Computed values

[transition-state theory on rev-vdW-DF2//r²SCAN+rVV10] clean Si(001)-2x1, reaction SiH4(g) → SiH3* + H* (dissociative adsorption) at the two atoms of one dimer (bare Ge and bare Ge), 2.36 nm² simulation cell (remark: r2SCAN+rVV10 missed its lab check on barriers): log10 of the rate coefficient in s⁻¹ for crossing the barrier out of the adsorbed state at 800 °C = 9.4
[transition-state theory on rev-vdW-DF2//r²SCAN+rVV10] a-SiO2 surface, OH coverage 4.1 nm⁻², reaction O-H* + SiHCl3 → O-SiHCl2* + HCl (first ligand exchange), 1.45 nm² simulation cell (remark: r2SCAN+rVV10 missed its lab check on barriers; one patch of a glass that a learned potential made): log10 of the rate coefficient in s⁻¹ for crossing the barrier out of the adsorbed state at 300 °C = 3.2, log10 of the rate coefficient in s⁻¹ for crossing the barrier out of the adsorbed state at 400 °C = 4.4
[transition-state theory on r²SCAN+rVV10] otherwise H-covered Si(001)-2×1 with its in-plane lattice constant strained by +3.0%, reaction Cl* + H* → HCl(g) (recombinative desorption; both atoms leave one Si atom) with both atoms from the first of two neighbouring top atoms that aren't dimerised (SiH-Cl and SiH-H), 2.51 nm² simulation cell (remark: this method missed its lab check on barriers): log10 of the rate constant in s⁻¹ at 400 °C = -6.2, log10 of the rate constant in s⁻¹ at 600 °C = -1.6, log10 of the rate constant in s⁻¹ at 800 °C = 1.3, log10 of the rate constant in s⁻¹ at 1000 °C = 3.3